orthorhombic uranium cobalt silicide UCo$_2$Si$_2$ (space group Fmmm, no. 69), (001) in-plane biaxial strain of +2% by MACE-MPA-0 (machine-learned potential) => strain energy E$_s$ 7.400 meV atom⁻¹, mean in-plane normal stress in the tension-positive convention 3.987 GPa
trigonal dipraseodymium trioxide (space group P-3m1, no. 164), (11-20) in-plane biaxial strain of -2.4% by MACE-MPA-0 (machine-learned potential) => strain energy E$_s$ 9.312 meV atom⁻¹, mean in-plane normal stress in the tension-positive convention -3.962 GPa
AgCuS (space group Cmcm), -3% biaxial strain in the (001) plane, other dimensions held by SevenNet-0 (machine-learned potential) => strain energy E$_s$ 17.96 meV atom⁻¹, mean in-plane normal stress in the tension-positive convention -5.442 GPa
rhombohedral intermetallic Pd$_4$Ag (space group R-3m, no. 166), under uniaxial strain of -2% in the [11-20] direction by PET-OMAD-S (machine-learned potential) => strain energy E$_s$ 2.624 meV atom⁻¹, tension-positive uniaxial stress -3.068 GPa
hexagonal Mn$_6$BGe$_2$ (space group P-62m, no. 189), uniaxial [11-20] strain of +1.5%, laterally clamped by SevenNet-l3i5 (machine-learned potential) (remark: doubtful: it relaxed to a cell whose proportions differ from the given one's by over 8%) => strain energy E$_s$ 1.600 meV atom⁻¹, tension-positive uniaxial stress 2.921 GPa
chalcopyrite zinc germanium diphosphide (space group I-42d, no. 122), under uniaxial strain of +3% in the [110] direction by DFT-r2SCAN => strain energy E$_s$ 7.307 meV atom⁻¹, tension-positive uniaxial stress 3.882 GPa
MoRuCo (space group P63/mmc), +0.75% uniaxial strain along [1-100] by MACE-MPA-0 (machine-learned potential) => strain energy E$_s$ 0.780 meV atom⁻¹, tension-positive uniaxial stress 2.487 GPa
cubic intermetallic VCo (space group Pm-3m, no. 221), uniaxial [111] strain of +3%, laterally clamped by MEAM (force field) => strain energy E$_s$ 8.739 meV atom⁻¹, tension-positive uniaxial stress 8.050 GPa